Computed values

At the r2SCAN with semicore states level, an O atom (bonded to 2 In, 1 Ga and 1 Zn at 1.89 to 2.20 Å) in amorphous InGaZnO4 (defect-free, quenched sample 4) (remark: such values missed their lab check; a learned potential made the glass) shows an oxygen-17 quadrupolar coupling C_Q of 2.27 MHz.